Simulation summary

| Compound | Symmetry | Theory | Result |
|---|---|---|---|
| AgAu3In | C2/c | PBEsol | bulk modulus 136 GPa |
| orthorhombic Ag₂GeSiTe₄ | Fmm2, No. 42 | PET-OMat-S (machine-learned potential) | formation energy 0.0 eV per atom |
| trigonal RhTeBr | P3m1, No. 156 | LDA | theoretical smallest direct gap 0.944 eV |
| orthorhombic titanium selenide TiSe₃ | Cmcm, No. 63 | r2SCAN+D3(BJ) | volume 22 Å³ per atom |